{"compound": "BiGaO3(100) surface", "space_group": "Pnma", "system": "8.4 Å thin film", "method": "SCAN+rVV10", "remark": "doubtful: it includes the strain energy of another functional's geometry", "surface energy γ [J/m^2]": 1.1}
{"compound": "HfTiAsP", "space_group": "P-6m2", "system": "Zr substituting for Hf, 1 in 8", "method": "PBEsol", "energy of substitution [eV]": -0.3}
{"compound": "CaMn4Ge6(001) surface", "space_group": "I-42m", "system": "13.1 Å thin film", "method": "HSE06", "calculated energy band gap [eV]": 0.0}
{"compound": "Ca2Pt2GaSn3(010) surface", "space_group": "Cm", "system": "8.7 Å thin film", "method": "HSE06", "density of states N(E) averaged over approximately E_F ± 0.2 eV [states/eV per atom]": 0.327}
{"compound": "MgCd2Zn3Te6", "space_group": "Pm", "system": "P substituting for Te (site 3 of 6), 1 in 12", "method": "HSE06", "calculated largest energy gap near the Fermi level [eV]": 1.939, "calculated energy gap between occupied and unoccupied states [eV]": 0.000}
{"compound": "RhCo5Ni2", "space_group": "Pmmn", "system": "neutral Ni vacancy, 32-atom cell", "method": "HSE06", "remark": "doubtful: the cells may be in different spin or electronic states, so their differences needn't come from the stated change", "density of states N(E) averaged over approximately E_F ± 0.4 eV [states/eV per atom]": 0.291, "near-E_F spin polarization [%]": -33.38, "total spin magnetic moment of the cell [μ_B]": 48.5, "largest single-site spin moment (m_max) [μ_B]": 2.209}
{"compound": "Sr2Ir4SnSb3", "space_group": "C222", "system": "Cd substituting for Sb (5-fold site), 1 in 9", "method": "HISS", "density of states N(E) averaged over approximately E_F ± 0.4 eV [states/eV per atom]": 0.360}
{"compound": "iridium (Ir)", "system": "(311) surface, 6.9 Å thin film", "method": "HSE03", "remark": "doubtful: it includes the strain energy of another functional's geometry", "surface energy γ [J/m^2]": 3.2}